Simulation summary

low-density non-crystalline InGaZnO4 (mass density 5.24 g/cm³), Ga atom (bonded to 5 O at 1.85 to 2.05 Å), defect-free, melt-quenched sample 1
functional: HSE06 on r2SCAN geometries
remark: such values missed their lab check; a learned potential made the glass; the sign means little, as η is near 1
⁷¹Ga quadrupolar coupling constant C_Q: -8.7 MHz